Formula & System & Theory & Remark & Enthalpy change of the reaction at 298 K [eV] \\
\hline
reaction 2 Al(CH3CH(CH2)CH3)3(g) + Cu(acac)2(g) → CuAl2(s) + 2 Hacac(g) + 6 CH3C(CH2)CH3(g) + 2 H2(g) & Hacac: acetylacetone (enol), acac: acetylacetonate & ωB97M-V with measured sublimation enthalpies and rev-vdW-DF2's formation energy of the solid & this method missed its lab check & 2.83 \\
the reaction MoH2(EtCp)2(g) + 4 CH3CH(CH3)OH(g) → Mo(s) + 4 CH3C(CH3)O(g) + 7 C2H4(g) & - & ωB97M(2) with measured sublimation enthalpies & the same calculation in ωB97M-V missed its lab check & 5.09 \\
net reaction Rh(CH$_2$CHCH$_2$)$_3$ + 51/2 O$_3$ → Rh + 9 CO$_2$ + 51/2 O$_2$ + 15/2 H$_2$O (solid Rh, all other species gaseous) & - & ωB97M-V with measured sublimation enthalpies & this method missed its lab check & -105.61 \\
reaction Ru(tmm)(CO)3(g) + H2(g) → Ru(s) + 2 C2H4(g) + 3 CO(g) & tmm: trimethylenemethane & ωB97M-V with measured sublimation enthalpies & this method missed its lab check & 1.15 \\
reaction Ti(C6H6)2(g) + Si2Cl6(g) + 3 H2(g) → TiSi2(s) + 2 C6H6(g) + 6 HCl(g) & - & ωB97M-V with measured sublimation enthalpies and rev-vdW-DF2's formation energy of the solid & this method missed its lab check & 1.87 \\
reaction 1/2 [IrCl3]2(g) + 1/2 Si2H6(g) → IrSi(s) + 3 HCl(g) & - & ωB97M-V with measured sublimation enthalpies and rev-vdW-DF2's formation energy of the solid & this method missed its lab check & -4.07 \\
reaction Rh(CH2CHCH2)3(g) + AlCl3(g) + 3 H2(g) → RhAl(s) + 3 CH3CHCH2(g) + 3 HCl(g) & - & CCSD(T) with measured sublimation enthalpies and rev-vdW-DF2's formation energy of the solid & - & -0.95 \\
net reaction IrH(PF$_3$)$_4$ + 1/2 HCOOH → Ir + 4 PF$_3$ + 1/2 HCHO + 1/2 H$_2$O (solid Ir, all other species gaseous) & - & CCSD(T) with measured sublimation enthalpies & - & 2.70 \\
reaction Ir(acac)3(g) + AlCl3(g) + 12 H2(g) → IrAl(s) + 15/2 C2H4(g) + 3 HCl(g) + 6 H2O(g) & acac: acetylacetonate & ωB97M-V with measured sublimation enthalpies and rev-vdW-DF2's formation energy of the solid & this method missed its lab check & 1.42 \\
the reaction Ni(iPr-amd)2(g) + SiH2Cl2(g) → NiSi(s) + 2 CH3CH(CH3)NCCH2(g) + 2 CH3CN(g) + C2H2(g) + 4 H2(g) + 2 HCl(g) & iPr-amd: N,N'-diisopropylacetamidinate & ωB97M-V with measured sublimation enthalpies and rev-vdW-DF2's formation energy of the solid & this method missed its lab check & 7.97 \\
net ALD reaction MoCl$_4$(g) + 4 SiH$_3$CH$_3$(g) → MoSi$_2$(s) + 4 CH$_3$(g) + 6 H$_2$(g) + 2 SiCl$_2$(g) & - & CCSD(T) with measured sublimation enthalpies and rev-vdW-DF2's formation energy of the solid & - & 5.66 \\
reaction 2 Ru(Me-amd)2(CO)2(g) + 4 SiHCl3(g) → Ru2Si3(s) + SiCl4(g) + 4 CH3NCCH2(g) + 4 HCN(g) + 4 CO(g) + 4 H2(g) + 8 HCl(g) & Me-amd: N,N'-dimethylacetamidinate & ωB97M(2) with measured sublimation enthalpies and rev-vdW-DF2's formation energy of the solid & the same calculation in ωB97M-V missed its lab check & 17.91 \\
the reaction Co(iPr-dad)2(g) + 3/2 SiH3Cl(g) → CoSi(s) + 2 CH3CH(CH3)NCCHNC(CH3)CH3(g) + 1/2 SiHCl3(g) + 4 H2(g) & iPr-dad: 1,4-diisopropyl-1,4-diazabutadiene & ωB97M(2) with measured sublimation enthalpies and rev-vdW-DF2's formation energy of the solid & the same calculation in ωB97M-V missed its lab check & 2.41 \\
the reaction WOCl4(g) + 7 SiHCl3(g) → WSi2(s) + 4 SiCl4(g) + SiCl3OH(g) + 6 HCl(g) & - & ωB97M(2) with measured sublimation enthalpies and rev-vdW-DF2's formation energy of the solid & the same calculation in ωB97M-V missed its lab check & 0.47 \\
reaction Ni(acac)2(g) + 4 SiH2Cl2(g) → NiSi2(s) + 2 CH3C(O)CHCCH2(g) + 2 SiCl2(g) + H2(g) + 4 HCl(g) + 2 H2O(g) & acac: acetylacetonate & ωB97M-V with measured sublimation enthalpies and rev-vdW-DF2's formation energy of the solid & this method missed its lab check & 7.67 \\
reaction 3 AlH(CH3)2(g) + CoCl2(g) → CoAl(s) + 2 AlH(CH3)Cl(g) + 1/2 H2(g) + 4 CH3(g) & - & ωB97M-V with measured sublimation enthalpies and rev-vdW-DF2's formation energy of the solid & this method missed its lab check & 2.13 \\
the reaction Ru(C6H6)(chd)(g) + SiCl4(g) + H2(g) → RuSi(s) + 2 C6H6(g) + 4 HCl(g) & chd: 1,3-cyclohexadiene & CCSD(T) with measured sublimation enthalpies and rev-vdW-DF2's formation energy of the solid & - & 0.83 \\
reaction 3 Mo(PF3)6(g) + 1/2 Si2H6(g) → Mo3Si(s) + 18 PF3(g) + 3/2 H2(g) & - & ωB97M(2) with measured sublimation enthalpies and rev-vdW-DF2's formation energy of the solid & the same calculation in ωB97M-V missed its lab check & 7.50 \\
the reaction 3 Rh(CH2CHCH2)(CO)2(g) + 4 SiH3N(CH3)2(g) → Rh3Si4(s) + 3 CH3CHCH2(g) + 4 HN(CH3)2(g) + 6 CO(g) + 5/2 H2(g) & - & CCSD(T) with measured sublimation enthalpies and rev-vdW-DF2's formation energy of the solid & - & -4.77 \\
reaction 3 Ir(C2H4)2Cp(g) + 5 SiH4(g) → Ir3Si5(s) + 3 CpH(g) + 6 C2H4(g) + 17/2 H2(g) & - & ωB97M-V with measured sublimation enthalpies and rev-vdW-DF2's formation energy of the solid & this method missed its lab check & -5.38 \\
reaction 4 Al(C2H5)3(g) + TiCl4(g) → Ti(s) + 4 Al(C2H5)2Cl(g) + 4 C2H4(g) + 2 H2(g) & - & CCSD(T) with measured sublimation enthalpies & - & 2.34 \\
reaction TiBr4(g) + 7/2 [AlCl3]2(g) + 13/2 H2(g) → Al3Ti(s) + 4 AlBrCl2(g) + 13 HCl(g) & - & CCSD(T) with measured sublimation enthalpies and rev-vdW-DF2's formation energy of the solid & - & 16.76 \\
reaction 2 Ir(CH2CHCH2)(CO)3(g) + 9 Al(CH3)3(g) → Ir2Al9(s) + 33/2 C2H2(g) + 6 CO(g) + 29 H2(g) & - & CCSD(T) with measured sublimation enthalpies and rev-vdW-DF2's formation energy of the solid & - & 40.18 \\
reaction 1/2 [CoCl2]2(g) + HCHO(g) → Co(s) + CO(g) + 2 HCl(g) & - & ωB97M(2) with measured sublimation enthalpies & the same calculation in ωB97M-V missed its lab check & -0.16 \\
reaction NbH3Cp2(g) + 2 Si2H6(g) → NbSi2(s) + 2 cyclo[CH(SiH3)CHCHCHCH](g) + 9/2 H2(g) & - & ωB97M-V with measured sublimation enthalpies and rev-vdW-DF2's formation energy of the solid & this method missed its lab check & -1.61 \\
the reaction Ti(CH3CH(CH3)O)4(g) + 5/2 [AlH(CH3)2]2(g) → TiAl(s) + 4 Al(CH3CH(CH3)O)(CH3)2(g) + 3/2 H2(g) + 2 CH4(g) & - & ωB97M(2) with measured sublimation enthalpies and rev-vdW-DF2's formation energy of the solid & the same calculation in ωB97M-V missed its lab check & -0.11 \\
reaction 2 Co(iPr-amd)2(g) + 9 Al(N(CH3)2)3(g) → Co2Al9(s) + 17 CH3CHCH2(g) + 35 HCN(g) + 93/2 H2(g) & iPr-amd: N,N'-diisopropylacetamidinate & ωB97M-V with measured sublimation enthalpies and rev-vdW-DF2's formation energy of the solid & this method missed its lab check & 69.93 \\